First-principles data

[PBEsol] RuNiAl2 [P4/mmm], on the lattice of RuNiSi2: density of states within about 0.2 eV of the Fermi level = 0.336 states/eV per atom, mean Fermi velocity = 5.489 10⁵ m/s